Simulation summary

crystal, system, method, minimum O-Ir distance between adsorbate O and surface Ir [angstrom], largest change in Si-O bond length on adsorption [angstrom], largest change in Si-C bond length on adsorption [angstrom]
SiMe3(OH) adsorbed on bare Ir(111), "adsorbed without dissociation, 0.98/nm²", r2SCAN+rVV10, 2.21, 0.050, -0.016